Within LC-ωPBE, Ge2H12B2N2 in P21/c, No. 14 (external pressure of 3 GPa) is found to have a calculated minimum direct band gap of 9.812 eV.